r2SCAN+rVV10 run on H2S adsorbed on GaAs(100)-(2×2), ending in As-S pairs, coverage 0.78 per nm², intact finished: smallest interatomic distance between non-bonded adsorbate S and surface As atoms = 3.54 Å, maximum change in S–H bond length upon adsorption = 0.005 Å